[HSE06@PBE] Cd3S2Se (C2): calculated smallest direct gap = 1.329 eV
[HSE03] W2ZrS3Se3, sheet: calculated smallest direct gap = 0.760 eV